DFT results

We ran PET-OMAD-S (machine-learned potential) on orthorhombic Cd2LaRh intermetallic (space group Cmcm, no. 63) (remark: doubtful: it relaxed to a cell whose proportions differ from the given one's by over 8%) and found that its mean atomic volume is 21.9 Å^3/atom.